DFT results

Formula	Case	Theory	Remark	Result
slab model of the monoclinic ZrO$_{2}$ ($\bar{1}$11) surface (P21/c, free-standing, 6 cation layers)	with 2 H2O taken up on each face, doped with 1 Ti for Zr per 44 Å² cell, dopants in the middle layers	LDA on r2SCAN+rVV10 geometries	not checked against measurements	solution energy (taking up rutile TiO2 and giving off monoclinic ZrO2) 0.409 eV per Ti
isolated slab with 6 metal-atom layers built from bulk P42/nmc HfO$_{2}$ in the (101) orientation	indexed on a 3.6 × 3.6 × 5.2 Å cell, with 2 H2O taken up on each face, doped with 1 Ti for Hf per 45 Å² cell, dopants in the second cation layer at the face with the lower vacuum level before doping	LDA on r2SCAN+rVV10 geometries	not checked against measurements; the doped film is only metastable	solution energy (taking up rutile TiO2 and giving off monoclinic HfO2) 0.022 eV per Ti